Calculated properties

## C40 NbSi2 (P6222), (0001)-oriented surface, 13.1 Å film
r2SCAN+rVV10 results
DOS within ~0.2 eV of EF: 0.608 states/eV per atom

## YCuS2 (P212121), N substituting for S (site 1 of 2), 1 in 16
HSE06 hybrid DFT results
remark: doubtful: the run may have ended in a false, metastable or unconverged electronic or spin state
computed widest gap in the density of states around EF: 1.741 eV
computed occupied-unoccupied gap: 0.000 eV
net spin magnetisation per cell: 1 μ_B
maximum site-projected spin moment: 0.165 μ_B

## Mn2GeO4 (Pbam), (010)-oriented surface, 13.9 Å film
DFT-LDA results
remark: not the ground state
DOS within ~0.2 eV of EF: 0.251 states/eV per atom
spin polarisation near the Fermi level: 47.48 %
maximum site-projected spin moment: 4.335 μ_B

## RuPt5 (P4/mmm), (110) surface, 7.7 Å film
v2-sregTM results
vacuum work function: 5.56 eV